Calculated properties

ordered Sn0.2Si0.3Ge0.5 (I-4m2)
functional: DFT (r2SCAN)
volume: 24.0 Å³ per atom

AlInO3 (R3c), -0.8% biaxial strain in the (0001) plane
functional: DFT-PBEsol
volume: 10.1 Å³ per atom

Se6Sn2Ta (P-3m1)
functional: PBE+D3(BJ)
volume: 24.0 Å³ per atom

CoNi3Pd2 (C2), -3% uniaxial strain along [001]
functional: DFT-PBEsol
lattice constant a: 7.717 Å
lattice constant b: 4.543 Å
lattice constant c: 4.718 Å
density: 10.42 g/cm³
mean distance to the nearest neighbour: 2.472 Å
shortest distance from Ni to its first shell of neighbours: 2.448 Å